- 4H-SiC [P63mc], interstitial H next to interstitial N, 4H polytype, charge +1, spin 1/2, about Cs symmetry, nucleus: Si with 1 N at 1.77 Å and 3 C at 1.82 to 1.88 Å, 1.77 Å from the atom with the most spin: DD-PBE0 on HSE06 geometries net spin within the atom's Voronoi cell 0.006 electrons
- Au [Fm-3m]: r²SCAN (remark: not checked against measurements) bulk Sharvin conductance per unit area in the [111] direction at 300 K 0.844 ×10¹⁵ S/m²
- alpha-quartz O2Si, C–P complex (C_O–P_Si), charge 0, spin 1/2, about C1 symmetry, nucleus: P with 3 O at 1.57 to 1.58 Å and 1 C at 1.64 Å, part of the defect, 1.64 Å from the atom with the most spin: PBEsol on HSE06 geometries (remark: the isotropic part lacks core polarization; in a test radical the isotropic part was over 25% off the all-electron value) isotropic ³¹P hyperfine coupling constant -102 MHz, ³¹P anisotropic hyperfine coupling constant b (A∥ = a + 2b) 14.9 MHz
- second transition state in the aqueous cleavage of the Ta-O bond of TaO(OH)2-OTaO(OH)2 (a cluster model of Ta2O5) by NH2OH (by its O), 3 further explicit waters, etchant at 1 mol/L, a path on which the metal first binds the new group; at this point: H transfer: B3LYP-D4/C-PCM Ta–O distance to the leaving group 2.045 angstrom, magnitude of the imaginary wavenumber 793 1/cm
- trigonal Te, substitutional C impurity: HSE06 (remark: a further charge may be stable; this method missed its lab check) highest stable charge q 0.00 e, lowest stable net charge -2 e
- Si, Sn–C complex (Sn_Si–C_i), charge -1, spin 1/2, about Cs symmetry, nucleus: Si with 4 Si at 2.35 to 2.36 Å, 4.17 Å from the atom with the most spin: PBEsol on HSE06 geometries (remark: probably depends on the cell's size; the isotropic part lacks core polarization) isotropic hyperfine constant a(²⁹Si) -29.5 MHz, axial component b of the ²⁹Si hyperfine tensor (A∥ = a + 2b) -0.14 MHz
- AlRu [Pm-3m, no. 221], free-standing (110) slab, 0.63 nm thick,, 3 atomic planes, ordered array of 7.9 O adatoms per nm² on the upper surface: RPBE on rescaled r2SCAN geometries (remark: functionals differ widely on its moments) Fermi-level DOS normalized per conductor atom 1.10 states/(eV atom)
- BN [F-43m], interstitial As, charge +3, no free-carrier scattering, 1e20 defects/cm³: r2SCAN + T-matrix and Boltzmann transport (remark: this method missed its lab check on dopants that give free carriers; the defect's scattering is probably a little low) average phonon-defect scattering rate at 3 THz 2.5 ns⁻¹, average phonon-defect scattering rate at 4 THz 9.6 ns⁻¹, average phonon-defect scattering rate at 6 THz 110 ns⁻¹, average phonon-defect scattering rate at 8 THz 700 ns⁻¹, average phonon-defect scattering rate at 12 THz 390 ns⁻¹, average phonon-defect scattering rate at 16 THz 200 ns⁻¹
- Ge, substitutional Ta impurity, chemical potentials referenced to the elemental phases: r2SCAN with HSE06 band edges (remark: an unsure finite-size correction; not checked against measurements) defect formation energy with EF halfway between the VBM and CBM 2.98 eV, energetically most favorable charge state, Fermi level halfway between VBM and CBM -1 e
- InN, substitutional F on the N site, +2 charge state, 1 × 10²⁰ defects per cm³, excluding scattering by free carriers, isotropic average: HSE06 (partly with r2SCAN force constants) + T-matrix and Boltzmann transport (remark: the same calculation in r2SCAN missed its lab check on dopants that give free carriers) lattice thermal conductivity at 300 K with defect scattering from the mass difference only 132 W/m·K
- rutile-type TiO2 with 2 substitutional La on the Ti sublattice and 1 vacancy on the O sublattice per 8-formula-unit cell, minimum-energy arrangement among those tried, (110) film, biaxial in-plane strain = 0%, P1, ideal rutile coordinate system with a ≤ b: PBEsol (remark: not checked against measurements; the rutile cell is partly reconstructed; for one orientation of the dopants) lattice parameter a 5.105 angstrom, b lattice parameter 5.124 angstrom, lattice parameter c 3.043 angstrom, formula unit volume Vfu 38.57 Å3, maximum lattice angle deviation from 90° 13.5 deg
- the reaction NH3* → NH2* + H* on Mo(110) precovered with 8.0 O per nm², 1.12 nm² cell: rev-vdW-DF2 (remark: this method missed its lab check on clean surfaces' barriers) ETS − EIS, with the adsorbed reactant as initial state 0.97 eV, Ea of the reverse step, with the products adsorbed apart as the reference 1.29 eV, change in transition-state energy from the clean surface, with both energies relative to the gas 0.16 eV
- unsupported (001) nanosheet comprising 8 cationic layers of orthorhombic Pca21-HfO2, polar axis ∥ c, adsorbate-free, P+ and P− faces refer to the as-cut slab: HSE06 on r2SCAN+rVV10 geometries (remark: not checked against measurements; the film left that phase as it relaxed, and what it became depends on the search) surface excess energy per unit area relative to the parent crystal, averaged over both sides 1.303 J/m2, relative energy with the bulk monoclinic (P21/c) phase set to zero 338.8 meV per cation, electron potential energy in vacuum outside the positive polar surface minus that outside the negative one 0.00 eV
- a-InGaZnO4 at a low density of 5.53 g/cm³, Zn atom (bonded to 4 O; 2.89 Å from the defect) at interstitial H (charge -1; as a hydroxyl; nearest metals Ga at 2.4 Å, In at 2.8 Å, In at 2.8 Å, Ga at 2.9 Å and Zn at 2.9 Å): r²SCAN (remark: not checked against measurements; a learned potential made the glass; it may ionize in a larger cell; metals trap two of the electrons, and in HSE06 such forms are almost never as stable as charge +1; includes a lasting rearrangement of the glass; without the cell's charged background, about 0.2 eV higher per unit of positive charge; with the core hole its sign may differ) Zn 1s binding energy shift in the initial-state approximation, relative to the Zn mean in the pristine film 0.13 eV, initial-state Zn 1s core-level binding energy shift relative to the same atom in the defect-free structure 0.10 eV
- B substituting for Si at the coincidence interface of C54 TiSi2(001) with Ta-terminated WC-type TaN(0001), substituting on the most open Si site, one solute atom per 1.38 nm², matched at 7:19 surface cells, rotated by 4.2°, TaN strained by -1.2% and -1.8%, with a the shortest axis and c the longest: r²SCAN (remark: not checked against measurements; an idealized interface, with no sites tried inside the TaN; the host has moments that may be an artifact; the solute relaxes over 1 Å off that site) segregation energy relative to a substitutional site in bulk TiSi2 (negative = favorable segregation) -0.42 eV
- amorphous TiO2 with 4.1 OH per nm², reaction O-H* + Ru(EtCp)2 → O-Ru(EtCp)* + EtCpH (Ru(EtCp)2 = bis(ethylcyclopentadienyl)ruthenium) at a full inhibitor layer of trimethoxy(propyl)silane (bound by Si(nPr)(OMe)3 + H* → SiC5H13O2* + CH4O; 2.0 per nm²), less one molecule per cell,, 1.46 nm² cell, gas at 10 Pa: transition-state theory on rev-vdW-DF2//r2SCAN+rVV10 (remark: not checked against measurements; one patch of a glass that a learned potential made; the product can fall back, so it assumes a further step that takes 1 s; with estimated vibrations) log10 of the net turnover frequency in s⁻¹ at 150 °C, neglecting competing reactions -14.5, log10 of the net turnover frequency in s⁻¹ at 250 °C, neglecting competing reactions -12.3, log10 of the net turnover frequency in s⁻¹ at 350 °C, neglecting competing reactions -9.8
- zb-AlN supercell with Ca substituted at 18.8% of the cation positions and 6.25% of the N positions emptied to compensate, 0 GPa, Al39Ca9N45 quasirandom supercell, single configuration: LDA (remark: not checked against measurements) energy above the wurtzite phase 145.4 meV per formula unit
- bare (110) face of tungsten, (cyclopentadienyl)tris(dimethylamido)hafnium adsorbed on a full inhibitor layer of (dimethylamino)trimethylsilane (bound by SiMe3(NMe2) → SiC5H14N* + ½ H2; 2.0 per nm²), less one molecule per cell,, surface cell area 1.48 nm²: r2SCAN+rVV10 (remark: not checked against measurements) E_ads of the molecule (negative = bound) -2.19 eV
- 3C-SiC crystal (F-43m) with 1.8×10²¹ indium atoms per cubic centimeter incorporated on 3.7% of its carbon sites, neutral dopants on a regular lattice, r2SCAN cell of the dopant-free crystal, SOC off: LAK on r2SCAN geometries (remark: not checked against measurements) band velocity relative to the undoped band's (corrected for the array's band folding, valence band, at the level that one hole per dopant would reach) 0.66, retained spectral weight of the unfolded valence band at the energy corresponding to one hole per dopant 66 %, share of the band on In (valence band, at the level that one hole per dopant would reach) 1.9 %, share of the band on the replaced atom before doping (valence band, at the level that one hole per dopant would reach) 2.7 %
- vacancy of Te beside a vacancy of Te across the layer in free-standing monolayer 2H-WTe2: dielectric-dependent range-separated hybrid r2SCAN (remark: such values missed their lab check) transition level ε(0/-) measured from the VBM 1.53 eV, transition level ε(0/-) measured down from the CBM 0.37 eV, CTL (0/-1) w.r.t. vacuum -3.67 eV
- vacuum-separated Hf0.5Zr0.5O2 (100) slab containing 6 cation layers and constructed from the monoclinic structure (space group P21/c), Hf planes alternating with Zr planes, H2O coverage: 3 per 27 Å² cell on each face: HSE06 on r2SCAN+rVV10 geometries (remark: not checked against measurements; some molecules are loosely bound and turn easily; sensitive to the arrangement of H) unsigned vacuum potential jump ΔV_vac between opposite faces 0.02 eV, Δ(E_vac − E_VBM) relative to the bare film (bulk VBM, mean of the two faces) -1.27 eV
- gas-phase reaction [Ca(acac)2]2 → 2 Ca(acac)2, acac: acetylacetonato: r2SCAN-D4//PBE0-D3(BJ) (remark: not checked against measurements) ΔH_298K of dissociation 166.8 kJ/mol
- the transition state of the gas-phase oxidative addition Ru(PhEt) + NH3 → RuH(PhEt)(NH2), triplet path; PhEt: ethylbenzene: ωB97X-D3(BJ) length of the N-H bond being cleaved 1.49 angstrom, Mayer bond order of the breaking N–H bond 0.42, interatomic distance R(Ru-N) of the incipient bond 2.04 angstrom, Mayer's bond order for the nascent ruthenium-nitrogen bond 0.59, interatomic distance R(Ru-H) of the incipient bond 1.67 angstrom, Mayer's bond order for the nascent ruthenium-hydrogen bond 0.57
- gaseous GeEtCl, name: chloro(ethyl)germanium: r2SCAN-D4//ωB97X-D3(BJ) (remark: not checked against measurements) ionisation energy (vertical) 8.62 eV, adiabatic IE 8.27 eV, electron affinity (vertical) 0.98 eV, EA_ad 1.19 eV, negative-ion vertical detachment energy 1.33 eV
- NH3/AlN(10-10) adsorption system with a bare substrate, molecularly adsorbed at 1.08 per nm²: r2SCAN+rVV10 surface distortion energy 0.22 eV, adsorbate deformation energy 0.05 eV, adsorbate-slab interaction energy, excluding deformation energies -2.21 eV, dispersion component of the adsorption energy from the nonlocal correlation functional -0.14 eV, zero-point vibrational energy difference upon adsorption 0.11 eV, highest harmonic vibrational frequency of the adsorbate 3560 1/cm
- CH3CHCH2* dissociation to CH3CHCH* + H* on the TiN(100) surface exposing both N and Ti: rev-vdW-DF2 (remark: not checked against measurements) reaction energy with each species adsorbed separately 1.08 eV
- gas-phase reaction Si(OH)(OtBu)3 + NH3 → Si(NH2)(OH)(OtBu)2 + tBuOH: r2SCAN-D4//PBE0-D3(BJ) (remark: not checked against measurements; the barrier from the reactants' complex may be much higher) ΔH^‡ at 298 K for one step, referenced to isolated reactants 119.1 kJ/mol
- gaseous HfCl2(OEt), name: dichloro(ethoxo)hafnium: CCSD(T)//ωB97X-D3(BJ) (remark: not checked against measurements) ionisation energy (vertical) 7.29 eV, adiabatic IE 7.05 eV, electron affinity (vertical) 1.01 eV, EA_ad 1.07 eV, negative-ion vertical detachment energy 1.14 eV
- Mo(CO)6/InP(110) adsorption system with a bare substrate, molecularly adsorbed at 0.68 per nm²: RPBE-D3//r2SCAN+rVV10 (remark: the same calculation in r2SCAN+rVV10 missed its lab check) adsorption energy E_ads (negative = exothermic) -0.43 eV
- the reaction Cu(hfac)2* → Cu(CF3C(O)CC(CF3)O)(hfac)* + H* on Al-terminated θ-CuAl2(001) precovered with 3.8 CH3 per nm², 1.83 nm² cell, hfac: hexafluoroacetylacetonate: harmonic transition-state theory on optB88-vdW//rev-vdW-DF2 (remark: the same calculation in rev-vdW-DF2 missed its lab check on clean surfaces' barriers; the surface itself rearranges; it may split as it lands; the search may have missed a lower arrangement of the layer; may be too fast, as any rise to the separated fragments isn't counted) lg(k_fwd/s⁻¹) at 200 °C -10.6, lg(k_fwd/s⁻¹) at 300 °C -6.4, lg(k_fwd/s⁻¹) at 400 °C -3.5
- amorphous indium zinc oxide with an atomic In:Zn ratio of 1:3, O atom (bonded to 4 Zn; 3.91 Å from the defect) at interstitial H (charge +1; as a hydroxyl; nearest metals Zn at 2.4 Å, Zn at 2.4 Å, Zn at 2.5 Å, Zn at 2.9 Å and Zn at 2.9 Å): LAK on r2SCAN geometries (remark: such values missed their lab check; a learned potential made the glass) NQCC C_Q for ¹⁷O 2.11 MHz
- MgRuSn4 [I4/mcm, no. 140], r2SCAN-relaxed structure: r²SCAN ballistic-limit conductance per cross-sectional area, current crossing the (001) plane 0.240 ×10¹⁵ S/m², ballistic-limit conductance per cross-sectional area, current crossing the (100) plane 0.106 ×10¹⁵ S/m², ballistic-limit conductance per cross-sectional area, current crossing the (110) plane 0.115 ×10¹⁵ S/m², ballistic-limit conductance per cross-sectional area, current crossing the (101) plane 0.169 ×10¹⁵ S/m², ballistic-limit conductance per cross-sectional area, current crossing the (111) plane 0.156 ×10¹⁵ S/m²